Computed values

Calculations on tetragonal InBi (space group P4/nmm, No. 129) with r2SCAN+rVV10 yield a formation energy of -0.03 eV/atom.
Calculations on orthorhombic TaPtAl (space group Cmcm, No. 63) with HSE06 yield a formation energy of -0.78 eV/atom.
With r2SCAN, we obtain for Ca3LaSi8 (space group P-3m1) a formation energy of -0.46 eV/atom.
With HSE06, we obtain for triclinic Mn3NbO8 (space group P1, No. 1) a formation energy of -1.97 eV/atom.
With PBEsol, we obtain for hexagonal YMgAl (space group P63/mmc, No. 194) a formation energy of -0.28 eV/atom.
Calculations on orthorhombic CuO (space group Pbam, No. 55) with r2SCAN+U yield a formation energy of -0.79 eV/atom. Measurements on CuO (tenorite, C2/c) find a formation enthalpy of -156.1 kJ/mol, or -0.8089 eV/atom (298.15 K).
With r2SCAN+U, we obtain for Co2Pt3O8 (space group C2/m) a formation energy of -0.88 eV/atom.
Calculations on tetragonal TaBO4 (space group I41/a, No. 88) with HSE06 yield a formation energy of -2.58 eV/atom.
With r2SCAN, we obtain for orthorhombic YSi2 (space group Cmmm, No. 65) a formation energy of -0.56 eV/atom.
With vdW-DF-cx, we obtain for hexagonal Ge2S3 (space group P63/mmc, No. 194) a formation energy of -0.30 eV/atom.
With r2SCAN+rVV10, we obtain for tetragonal Ga2SnTe (space group I-42d, No. 122) a formation energy of -0.17 eV/atom.
With PBEsol, we obtain for rhombohedral SiO2 (space group R32, No. 155) a formation energy of -2.83 eV/atom. In experiments on SiO2 (alpha quartz, P3121), the formation enthalpy is -910.94 kJ/mol, or -3.1471 eV/atom.
Calculations on orthorhombic YHfZrPt2AuSb4 (space group I212121, No. 24) with r2SCAN yield a formation energy of -0.83 eV/atom.
With r2SCAN+D4, we obtain for 2H-MoSe2 (space group P63/mmc, No. 194) a formation energy of -0.76 eV/atom. Measurements on MoSe2 (P63/mmc) find a formation enthalpy of -234.4 kJ/mol (298 K, fluorine combustion calorimetry).
With r2SCAN, we obtain for cubic perovskite RbTaO3 a formation energy of -2.84 eV/atom.
With r2SCAN+U, we obtain for monoclinic AgCuO2 (space group P2/m, No. 10) a formation energy of -0.50 eV/atom.
Calculations on orthorhombic Ta3S2 (space group Aem2, No. 39) with r2SCAN yield a formation energy of -0.88 eV/atom.
With r2SCAN, we obtain for orthorhombic Mg3WN4 (space group Pmn21, No. 31) a formation energy of -1.08 eV/atom.
With r2SCAN, we obtain for hexagonal PdCuGe (space group P-62m, No. 189) a formation energy of -0.20 eV/atom.
With r2SCAN+U, we obtain for AlWO4 (space group P-1) a formation energy of -2.62 eV/atom.
Calculations on Tl4RuF6 (space group R-3c) with r2SCAN yield a formation energy of -1.74 eV/atom.
Calculations on orthorhombic Mn4B4H (space group Pmm2, No. 25) with r2SCAN yield a formation energy of -0.30 eV/atom.
Calculations on tetragonal InSnTe2 (space group P4/mmm, No. 123) with r2SCAN+rVV10 yield a formation energy of -0.32 eV/atom.
With vdW-DF-cx, we obtain for hexagonal Bi2Te3 (space group P63/mmc, No. 194) a formation energy of -0.21 eV/atom. As measured, Bi2Te3 (R-3m) has a formation enthalpy of -77.38 kJ/mol (273 K, metal solution calorimetry).